r²SCAN+rVV10 run on rhombohedral RbY2ThO2N2(0001) surface [No. 166], same orientation, cut at a different position finished: surface energy γ = 0.88 J m-2
RPBE run on LiPt4CuZnAl [P4/mmm] (remark: −0.29 eV on another face) finished: Ead of H using RPBE = -0.53 eV
r²SCAN+D4 run on rhombohedral Cd(OH)F [No. 160] finished: shear modulus = 14 GPa, modulus of elasticity = 38 GPa
r²SCAN+rVV10 run on monoclinic Nd11As12Se11 [No. 12] finished: enthalpy of formation = -1.65 eV per atom
r²SCAN+rVV10 run on hexagonal KBC7(0001) surface [No. 187] (remark: may be polar) finished: surface energy γ = 0.61 J m-2
DFT (r2SCAN) run on hexagonal intermetallic Mg2RhAl [No. 194] finished: crystallographic density Dx = 4.25 g/cm^3, energy relative to competing phases = 70 meV/atom, crystal binding energy relative to isolated atoms = 3.62 eV per atom, DOS at EF = 0.59 per eV per atom
DFT (r2SCAN) run on Ni2W4O11Te2 [I4/mmm], neutral O vacancy, O-rich finished: defect formation enthalpy ΔHf = 4.40 eV
DFT (LDA) run on Ni4B2P [Pnma] finished: mean atomic volume = 8.9 Å^3/atom
r²SCAN+U ΔSCF, scaled to measurement run on tetragonal Ba2Sr4AlSiO9F [No. 82] finished: estimated lowest 4f→5d absorption energy of Ce³⁺ = 3.16 eV
DFT (r2SCAN) run on orthorhombic ZrTa2O7 (zirconium tantalum oxide) [No. 52] finished: shear modulus = 69 GPa, modulus of elasticity = 179 GPa
DFT (r2SCAN) run on cubic Ca3MgHfSi3O12 [No. 206] finished: calculated bandgap = 4.75 eV
DFT (r2SCAN) run on triclinic Al2Hf12Ge26O74(AsO6)(AsO4) [No. 1] finished: magnetic moment per atom = 0.00 μB/atom
hybrid DFT (HSE06) run on orthorhombic Zn3WN4 (zinc tungsten nitride) [No. 62] finished: mean atomic volume = 12.7 Å^3/atom
DFT (r2SCAN) run on orthorhombic Cs2Ba2TiNb2O10 [No. 38] finished: B0 = 57 GPa
DFT (r2SCAN) run on Ta8NiPd [P4/mmm] finished: calculated bandgap = 0.00 eV
DFT (r2SCAN) run on orthorhombic Nb3Pd7Te2 (niobium palladium telluride) [No. 71] finished: calculated bandgap = 0.00 eV
DFT (r2SCAN) run on LiAg4F5 [I4] finished: enthalpy of formation = -1.54 eV per atom
DFT (PBEsol) run on tetragonal intermetallic ZrRh2Bi(213) surface [No. 139] finished: electron work function = 4.22 eV
DFT (r2SCAN) run on MgNi10Pt17Ag8 [P-3m1] finished: crystallographic density Dx = 15.15 g/cm^3, crystal binding energy relative to isolated atoms = 4.78 eV per atom, DOS at EF = 0.641 per eV per atom
DFT (r2SCAN) run on Zr2AgH3 [P4/nmm], (001) surface finished: surface energy γ = 1.28 J m-2
DFT (PBEsol) run on cubic CuCdSb (copper cadmium antimonide) [No. 216] finished: crystallographic density Dx = 8.07 g/cm^3, energy relative to competing phases = 1 meV/atom, DOS at EF = 0.30 per eV per atom
r²SCAN+rVV10 run on thiospinel CuIr2S4 [Fd-3m], (311) surface finished: surface energy γ = 1.24 J m-2
DFT (r2SCAN) run on orthorhombic AcBO3 [No. 62] finished: magnetic moment per atom = 0.00 μB/atom
r²SCAN+rVV10 run on tetragonal Hf8Si7Se9 [No. 115] finished: mean atomic volume = 18.2 Å^3/atom